Calculated properties

Crystal	Case	Theory	Remark	Quadrupole coupling C_Q of ¹¹⁵In [MHz]
low-density a-InGaZnO<sub>4</sub> (ρ = 5.53 g/cm³)	In atom (bonded to 4 O; to 5 O without the defect; 2.79 Å from the defect) at an O vacancy holding two H (charge 0; as two H on metals; the missing O was bonded to 3 In and 1 Ga; nearest metals Ga at 1.9 Å, In at 2.3 Å, In at 2.4 Å, In at 2.8 Å and In at 3.6 Å)	LAK on r²SCAN geometries	such values missed their lab check, which had only other elements; a learned potential made the glass; includes a lasting rearrangement of the glass	-215